Simulation summary

Ni₂RhFe (space group Pmm2, orthorhombic); PBE; N(E) within ~0.2 eV of EF 0.869 states/eV per atom; spin polarization near EF -12.00 %; largest on-site spin moment 3.022 μB
AlMo₄Mg (space group C2/m, monoclinic); PBEsol; N(E) within ~0.2 eV of EF 0.770 states/eV per atom
Pd₃Pt₃La₂ (space group P-4m2, tetragonal), +1% isotropic strain within the (100) plane; LDA (remark: doubtful); N(E) within ~0.2 eV of EF 0.481 states/eV per atom
SnPbLi₂ (space group P4/mmm, tetragonal), +3% [110] uniaxial strain, lateral dimensions fixed; PBEsol (remark: doubtful: the k-mesh, or the interpolation on it, may be too coarse); N(E) within ~0.2 eV of EF 0.398 states/eV per atom; mean Fermi velocity ⟨vF⟩ 9.869 10⁵ m/s